{"compound": "Li4CoCr3O8", "space_group": "P2/m", "method": "r2SCAN+U", "E_form [eV/atom]": -2.23}
{"compound": "Ba₂MnFeO₆", "space_group": "P4/mmm", "method": "r2SCAN", "V/N [Å3/atom]": 12.1}